DFT results

Within r2SCAN+SOC, Hf2CoSi2 (C2/m) is found to have an electronic density of states near the Fermi level (within about 0.4 eV) of 0.558 states/eV per atom.
The In(i)^× defect in Mo3InS3 (P63/m) (28-atom cell) was studied in HSE06, where its calculated E_gap (HOMO-LUMO) equals 0.000 eV.
Within PBEsol, the La(Dy) defect in RbDyO2 (R-3m) (1 in 7) is found to have a unit-cell parameter a of 3.497 Å, a length of lattice vector c of 19.34 Å, an avg. dopant–NN distance (6 neighbors) of 2.416 Å and a volume change per atom of 2.177 %.
Bi4S5Se (C2/m) was studied in PBEsol, where its lowest optical phonon frequency at Γ (imaginary shown as negative) equals 26.21 cm-1.
Within PET-OMAD-S (machine-learned potential), Ca3IrIn3Ge2 (P-62m) is found to have a lowest optical phonon frequency at Γ (imaginary shown as negative) of 86.00 cm-1.
Within HSE06, CdZn5Se4TeS (P3) (remark: doubtful: it includes the strain energy of another functional's geometry) is found to have a mixing energy relative to CdZn5Se4Te2 and CdZn5Se4S2 in the P31m structure of -1.560 meV per atom.
The Ta(Nb) defect (site 2 of 2) in Nb2MoSe4Te2 (P3m1) (12.5% Ta) was studied in r2SCAN+rVV10 (remark: doubtful: the cells may differ in a second way, such as a distortion that only some of them made, so their differences needn't come from the stated change), where its electronic density of states near the Fermi level (within about 0.4 eV) equals 0.605 states/eV per atom.
O substituting for N (site 3 of 4) in InGaN2 (Pc) (1 in 16) was studied in PBEsol, where its energy of substitution equals -1.82 eV.
The Te(i)^× defect in W2MoVTe8 (Imm2) (24-atom cell, from the pure elements) was studied in PET-OMat-S (machine-learned potential) (remark: doubtful: it includes the strain energy of another functional's geometry), where its ΔEf equals 2.53 eV.
Within HSE06, the (010) surface of Ag2CdSiSSe3 (Cm) (4.1 Å film) is found to have an EA of 3.22 eV.
Within MEAM (force field), FeCoNi2 (P-3m1) is found to have a V/N of 11.2 Å3/atom.
The Cu(Mg) defect in MgZrSb2 (P-3m1) (1 in 9) was studied in HSE06, where its energy of substitution equals 1.19 eV.
The Na(Li)^× defect in NaLiPo (P4/nmm) (24-atom cell, from the pure elements) was studied in HSE06 (remark: doubtful: it includes the strain energy of another functional's geometry), where its ΔEf equals 0.50 eV.
Within HSE06, La2CoAlO6 (R-3) (remark: doubtful: the cells may be in different spin or electronic states, so their differences needn't come from the stated change) is found to have a calculated largest energy gap near the Fermi level of 3.945 eV.
Within optPBE-vdW, Sb substituting for Se in Ba2Ag2NiO2Se2 (I4/mmm) (1 in 8) (remark: doubtful: it includes the strain energy of another functional's geometry) is found to have an energy of substitution of 1.56 eV.
The v(In)^× defect (site 1 of 3) in In3GaS4 (Pm) (32-atom cell) was studied in LDA, where its net spin magnetic moment per cell equals 0.999 μB and its largest local magnetic moment (spin contribution) equals 0.525 μB.
The v(Zr)^× defect in Zr2Nb5C3 (R-3m) (40-atom cell) was studied in r2SCAN, where its electronic density of states near the Fermi level (within about 0.4 eV) equals 0.687 states/eV per atom.
The (110) surface of CdS (cadmium sulfide) (P42/mnm) (12.5 Å film) was studied in N12-SX, where its calculated smallest valence-to-conduction band gap at the same k-point equals 0.584 eV. As measured, bulk CdS (P63mc) has a band gap of 2.5 eV (298 K).
The (010) surface of GeSi5 (P21/m) (5.8 Å film, hydrogen-capped) was studied in LDA, where its EA equals 3.50 eV.
Within PBEsol, the (010) surface of CdZn3S4 (Pmn21) (13.4 Å film) is found to have an E_surf of 0.56 J m⁻².
Within HSE06, the Mn(Cd) defect (site 3 of 3) in Mg2Cd3S4Se (R3m) (8.33% Mn) is found to have a unit-cell parameter a of 4.127 Å, a length of lattice vector c of 50.59 Å, an avg. dopant–NN distance (4 neighbors) of 2.458 Å and a volume change per atom of -0.638 %.
The (001) surface of Co4CuSe8 (F-43m) (14.6 Å film) was studied in PBEsol, where its work function φ equals 5.19 eV.
The Mg(In) defect (site 1 of 2) in RbAcIn2Br6 (R3) (1 in 6) was studied in PET-OMat-S (machine-learned potential), where its energy of substitution equals -0.13 eV.
Cs2Ca2PAs (P4mm) was studied in GAM, where its calculated largest energy gap near the Fermi level equals 1.428 eV and its calculated E_gap (HOMO-LUMO) equals 1.428 eV.